We ran HSE on AlCuIr2 [P4/mmm] and found that its theoretical VBM–CBM gap is 0.00 eV.

When Al4InP4Sb [R3m] (-3% uniaxial strain parallel to [11-20]) is calculated with PET-OMat-S (machine-learned potential), the volume is 23.2 Å³/atom.